DFT-r2SCAN gives In3Al9Ru4 [P2/m] (remark: doubtful: the cell and its end members may not have kept one structure) an E_mix (ref. RuIn3 and RuAl3, both P42/mnm) of 32.48 meV per atom.